Simulation summary

With r2SCAN, we obtain for Hf3Zr5N8 [R-3m] a minimum Hf–N interatomic distance of 2.25 Å and a minimum Zr–N interatomic distance of 2.28 Å.

With r2SCAN, we obtain for Y2NiPd [Pmc2_1] a minimum Ni–Pd interatomic distance of 2.72 Å, a minimum Y–Ni interatomic distance of 2.88 Å and a minimum Y–Pd interatomic distance of 2.91 Å.

Calculations on Tb4FeGa6Ge6 [Im-3m] with r2SCAN yield a Ga 4p PDOS per atom integrated over occupied states of 1.9, a centroid of the occupied Ga 4p PDOS (EF = 0) of -4.15 eV, a Ge 4s PDOS per atom integrated over occupied states of 1.4, a centroid of the occupied Ge 4s PDOS (EF = 0) of -8.69 eV, a Ge 4p PDOS per atom integrated over occupied states of 2.7 and a centroid of the occupied Ge 4p PDOS (EF = 0) of -3.45 eV.

Calculations on Mn2Ni3Ir3 [Pmmm] with r2SCAN yield a Fermi-level density of states g(EF) in the presence of SOC of 0.86 per eV per atom and a cohesive energy with SOC of 5.10 eV/atom.

With r2SCAN+rVV10, we obtain for Rb3Pb2USe6 [C2/m] a valence-band separation Ev1 − Ev2 within the VBM spin channel of 0.05 eV.

Calculations on C10H12N2O5 [P2_1] with HSE06 yield a calculated minimum direct band gap of 4.70 eV and a calculated Eg^SOC of 4.65 eV.

Calculations on RbK2AsCl6 [R3] with r2SCAN+rVV10 yield a mean atoms-in-molecules (AIM) basin volume for Rb of 27.4 Å^3, a mean atoms-in-molecules (AIM) basin volume for K of 22.0 Å^3, a mean atoms-in-molecules (AIM) basin volume for As of 14.1 Å^3 and a mean atoms-in-molecules (AIM) basin volume for Cl of 35.5 Å^3.

With r2SCAN, we obtain for Sc5Rh2Pt [I4/mcm] a formation enthalpy of -0.88 eV/atom.

Calculations on Cs2Pr2ThTe6 [C2/m] with HSE06 (remark: 4f levels left out) yield a calculated band gap Eg of 2.04 eV.

Calculations on V3CrFe2 [Cmmm] with r2SCAN yield a bulk modulus of 104 GPa.

Calculations on Ba3CaCu [Pm-3m] with r2SCAN yield a D(EF) of 0.76 per eV per atom.

With r2SCAN, we obtain for Na5PoO6 [C2/m] a formation enthalpy of -1.39 eV/atom.

With r2SCAN, we obtain for Hg3O2Cl2 [P2_1/c] a m* of holes at 10° from the c-axis of 1.3 m_e, a hole effective mass along [010] of 1.5 m_e and a mh at 10° to the (100) plane normal of 4.3 m_e.

Calculations on AgMg3S4 [Pm-3m] with r2SCAN yield an unscreened Drude plasma frequency ħω_p of 3.45 eV, a lowest plasmon energy of 1.48 eV, a transparency bandwidth above the plasmon resonance of 0.00 eV, a solar-weighted absorptance of an optically thick sample of 66 %, a visible light transmittance of a 10 nm film of 85 % and a mean imaginary part of the interband dielectric function from 800 to 2500 nm of 4.6.

Calculations on Rb4NiSbCl12 [Cmmm] with r2SCAN+U+rVV10 yield an electron effective mass m* of 5.60 m_e.

With r2SCAN, we obtain for Sc4AsTe3 [Cmmm] a bulk modulus of 71 GPa.

Calculations on Ca3Ge3Mo2O12 [Ia-3d] with HSE06 yield a calculated band gap Eg of 2.69 eV.

With r2SCAN+rVV10, we obtain for C14H12CdN8S2 [C2/c] an elastic stiffness constant C44 of 6.3 GPa, an elastic stiffness constant C55 of 11.1 GPa, an elastic stiffness constant C66 of 4.4 GPa, an elastic stiffness constant C15 of 0.7 GPa, an elastic stiffness constant C25 of 2.0 GPa and an elastic stiffness constant C35 of 5.0 GPa.

Calculations on YPTeS3 [P-1] with r2SCAN + SOC yield a VB spin splitting of 0.00 meV, a k-linear spin-splitting coefficient of the valence band of 0.00 eV Å, a conduction-electron spin splitting of 0.00 meV and a linear spin-splitting coefficient of the conduction band of 0.00 eV Å.

Calculations on MnFeIr2 [P4/mmm] with r2SCAN yield a CIELAB lightness of 86, an a* (CIELAB colour) of -3, a CIELAB b* (+ yellow, − blue) of 0.00 and a chroma in the CIE L*a*b* colour space of 3.

With r2SCAN, we obtain for NaAl5Ti2O12 [Pbam] a band-gap shift per unit pressure of 0.4 meV/GPa, a calculated ∂Eg/∂(ln V) of -0.07 eV, a calculated direct-gap volume deformation potential aV of 0.03 eV and an inverse volume compressibility of 169 GPa.

With r2SCAN+rVV10, we obtain for NbMoTe4 [C2/m] a formation enthalpy of -0.33 eV/atom.

With r2SCAN, we obtain for Ta3Fe7NiPt [P3m1] a shear modulus of 85.0 GPa, a Young modulus of 221 GPa, a Poisson's ratio of 0.30, a calculated density of 12.6 g/cc, an inverse volume compressibility of 182 GPa and a universal anisotropy index A^U of 0.23.

With r2SCAN, we obtain for BaPt2Sb2 [P4/nmm] a calculated density of 10.5 g/cc.

Calculations on C2H2BNF4 [P2_1] with r2SCAN+rVV10 yield a N 2p PDOS per atom integrated over occupied states of 3.6, a centroid of the occupied N 2p PDOS (E_VBM = 0) of -3.12 eV, a F 2p PDOS per atom integrated over occupied states of 5.5 and a centroid of the occupied F 2p PDOS (E_VBM = 0) of -2.26 eV.

With HSE06, we obtain for PtSiS [Pbca] a calculated band gap Eg of 1.80 eV.

With r2SCAN+rVV10, we obtain for Tl3UNp2S6 [C2/m] a mean atoms-in-molecules (AIM) charge on Tl of 0.59 e, a mean atoms-in-molecules (AIM) charge on U of 1.94 e, a mean atoms-in-molecules (AIM) charge on Np of 1.84 e and a mean atoms-in-molecules (AIM) charge on S of -1.23 e.

With r2SCAN+U, we obtain for CrP2O7 [C2] a calculated band gap of the insulating spin channel of 2.94 eV.

With r2SCAN+rVV10, we obtain for Cs2CeAcS4 [P2/m] a mean atoms-in-molecules (AIM) charge on Cs of 0.79 e, a mean atoms-in-molecules (AIM) charge on Ce of 1.90 e, a mean atoms-in-molecules (AIM) charge on Ac of 2.06 e and a mean atoms-in-molecules (AIM) charge on S of -1.38 e.

With r2SCAN, we obtain for La2Mg6Si3 [P-62m] an imaginary part of the interband dielectric function at 0.5 eV of 8.4, an imaginary part of the interband dielectric function at 0.75 eV of 21, an imaginary part of the interband dielectric function at 1 eV of 27, an imaginary part of the interband dielectric function at 1.25 eV of 30, an imaginary part of the interband dielectric function at 1.5 eV of 24 and an imaginary part of the interband dielectric function at 2 eV of 32.

With r2SCAN shifted to the HSE06 gap, we obtain for ZnP4O11 [P21/c] an index of refraction along b at a wavelength of 589 nm of 1.56, a refractive index at 589 nm approximately along c* of 1.58 and an index of refraction at 8° to the a-axis for a wavelength of 589 nm of 1.60.

Calculations on LaMn2SiC [Cmcm] with r2SCAN yield an average volume per atom of 16.0 Å3/atom.